Task: estimate the r²SCAN result for V_O + 2 H near the a-HfO₂/a-SiO₂ interface (within non-crystalline HfO₂, 5.5 Å from interface no. 1) (remark: one site in one model; shallow levels aren't counted; the passivant doesn't stay bonded at the defect).
Answer: stable charge state at the a-HfO₂ VBM 4 e and defect charge state with the Fermi level at the conduction band edge of amorphous HfO₂ 0.00 e